DFT results

1. MoNbS2Se2 (P-6m2, hexagonal): r2SCAN+rVV10 (remark: doubtful) density of states within about 0.4 eV of the Fermi energy 0.407 states/eV per atom
2. TaSnS2Se2 (Pm): r2SCAN+D3(BJ) average interlayer distance d 5.953 Å
3. La2LuO6Sc (P3m1, trigonal): SevenNet-0 (machine-learned potential) frequency of the highest optical mode at Γ in the computed cell 641.8 1/cm
4. Mg2Zn4S3Te3 (Cm): optB86b-vdW calculated largest gap near EF 0.704 eV, calculated E_LUMO − E_HOMO 0.704 eV
5. AsBiGaIn (R3m, rhombohedral), (11-20) surface, slab thickness = 6.6 Å: r2SCAN+D4 (remark: doubtful: it includes the strain energy of another functional's geometry) surface energy γ 0.58 J/m^2
6. InCu3O2 (R-3m), (0001) surface, 6.5 Å film: DFT (PBEsol) ionization energy 4.81 eV
7. Ca5Sr (C2/m, monoclinic), (100) surface, slab thickness = 6.5 Å: r2SCAN meta-GGA (remark: doubtful: it includes the strain energy of another functional's geometry) surface energy γ 0.47 J/m^2
8. ferroelectric orthorhombic HfO2: DFT (PBE) lattice parameter a 5.294 Å, length of lattice vector b 5.069 Å, c-axis length 5.101 Å, D_calc 10.21 g/cm3, nearest-neighbor distance averaged over all atoms 2.074 Å, minimum nearest-neighbour distance 2.045 Å [experimental value: HfO2 (tetragonal, P42/nmc): density = 10.1 g/cm³]
9. CoGe2Ni (Pmc2_1, orthorhombic): r2SCAN meta-GGA density of states within about 0.2 eV of the Fermi energy 0.294 states/eV per atom
10. HfPdSi (Pnma, orthorhombic), (010) surface, slab thickness = 5.8 Å: DFT (PBE) surface energy γ 2.23 J/m^2
11. Al2CuNi (P4/mmm, tetragonal), (110) surface, slab thickness = 6.2 Å: revPBE density of states within about 0.2 eV of the Fermi energy 0.423 states/eV per atom
12. Cd2Hg3PbS3Se3 (P31m, trigonal): HSE06 hybrid DFT (remark: doubtful: it includes the strain energy of another functional's geometry) ΔE_mix vs. P3m1 CdHgSSe and P3m1 PbHgSSe -11.40 meV per atom
13. NNa3O6P2 (Imm2, orthorhombic): DFT (PBEsol) (remark: doubtful) hole effective mass (harmonic mean over directions) 6.557 m₀
14. NaLi2N3O6 (Imm2): r2SCAN meta-GGA conduction-band effective mass 3.60 m₀
15. GaInN3Sc (P3m1, trigonal): DFT-LDA (remark: doubtful: it includes the strain energy of another functional's geometry) E_f -0.86 eV atom⁻¹
16. YVO4 (I41/amd), neutral V-on-Y antisite, 36-atom cell: DFT (PBEsol) (remark: doubtful) largest local spin magnetic moment μ_spin 1.239 μB